Experiment gives H1 K1 O1 (P21/m) a cohesive energy of 980.82 kJ/mol (enthalpy of atomisation at 298 K). H1 K1 O1 (No. 14) was studied in r2SCAN+rVV10, where its cohesive energy E_coh equals 3.52 eV atom⁻¹.
In the lab, Na2O (Fm-3m) shows a cohesive energy of 210 kcal/mol (298 K). Within DFT (r2SCAN), Na2O (Fm-3m) is found to have a cohesive energy E_coh of 3.02 eV atom⁻¹.
Within r2SCAN+rVV10, YAlO3 perovskite is found to have a cohesive energy E_coh of 7.04 eV atom⁻¹.
Within DFT (r2SCAN), α-Cs3Sb2Cl9 (P321) is found to have a cohesive energy E_coh of 2.97 eV atom⁻¹.
As measured, TaB2 (P6/mmm) has a cohesive energy of 502.9 kcal/mol, or 7.269 eV per atom (derived from formation enthalpy at 298 K). AlB2-type TaB2 (No. 191) (on the r2SCAN structure) was studied in RPA, where its cohesive energy E_coh equals 7.08 eV atom⁻¹.
Experimentally, InN (P63mc) has a cohesive energy of 3.86 eV per atom (heats of formation). w-InN was studied in r2SCAN+rVV10, where its cohesive energy E_coh equals 3.87 eV atom⁻¹.
Within DFT (r2SCAN), C2 La1 Ni1 (No. 38) is found to have a cohesive energy E_coh of 6.30 eV atom⁻¹.
olivine-type Mg2GeSe4 was studied in r2SCAN+rVV10, where its cohesive energy E_coh equals 3.63 eV atom⁻¹.
Measurements on K2S (Fm-3m) find a cohesive energy of 199.9 kcal/mol (experimental atomization energy per formula unit). Within diffusion Monte Carlo, antifluorite K2S (on the r2SCAN+rVV10 structure) is found to have a cohesive energy E_coh of 2.88 eV atom⁻¹.
monoclinic TaNi3 was studied in DFT (r2SCAN), where its cohesive energy E_coh equals 5.82 eV atom⁻¹.
In experiments on Mn2O3 (Pbca), the cohesive energy is 4.686 eV per atom (rhombic, 0 K). Within DFT (r2SCAN), orthorhombic bixbyite Mn2O3 is found to have a cohesive energy E_coh of 5.07 eV atom⁻¹.
Experiment gives V4O7 (P-1) a cohesive energy of 6.0567 eV per atom (triclinic, 0 K). Magnéli phase V4O7 was studied in DFT (r2SCAN), where its cohesive energy E_coh equals 6.18 eV atom⁻¹.